Compound & System & Theory & Remark & Log10 of the rate constant of crossing the barrier in s⁻¹ (from the adsorbed state, 300 °C) & Log10 of the rate constant of crossing the barrier in s⁻¹ (from the adsorbed state, 400 °C) \\
\hline
α-cristobalite SiO$_{2}$(101) with 4.9 Q3 silanols (single Si-OH) per nm² & reaction O-H* + Si2H6 → O-SiH3* + SiH4 (first ligand exchange), 1.63 nm² cell & transition-state theory on rev-vdW-DF2//r2SCAN+rVV10 & r2SCAN+rVV10 missed its lab check on barriers; a lower path may exist & -2.8 & -0.7 \\